First-principles data

GGA-PBEsol predicts that the (001) surface of HfGeO4 in I41/a (8.0 Å film) has an electron affinity of 3.99 eV.